ordered Mg₀.₂₅Cd₀.₇₅Te (P4̄3m, #215) / HLE17 / harmonic mean of the directional hole effective masses: 0.345 m₀
GeBiTe3 (P-31m), sheet, 2 layers / rVV10 / harmonic mean of the directional hole effective masses: 0.464 m₀
In₅GaTeSe₅ (Cm, #8) / LDA (remark: doubtful: the gap is so narrow that the bands may be inverted) / harmonic mean of the directional hole effective masses: 0.093 m₀
Pb₂Sn₂HgS₅ (Cm, #8) / GGA-PBEsol (remark: doubtful) / harmonic mean of the directional hole effective masses: 0.232 m₀